Simulation summary

crystal; system; functional; remark; smallest bonded Ni–Al distance [Å]; maximum Ni–Al bond length [Å]; min. Ni-Ni bond distance [Å]; d_max(Ni–Ni) [Å]; length of the Ni-Mo bond to the adsorbed species [Å]
clean (110) surface of NiAl; "surface Ni atom (bonded to 6 Al and 4 Ni, and to Mo of the adsorbate; 0.1 Å below the adsorbate-free surface's top heavy atom; one of 2 alike) beside reacted Mo(CO)6 (split into C5MoO5 (on Al and Ni) and CO (on Ni)), coverage 1.08 × 10¹⁴ cm⁻²"; r²SCAN+rVV10; other products may be lower; 2.42; 2.50; 2.79; 2.93; 2.90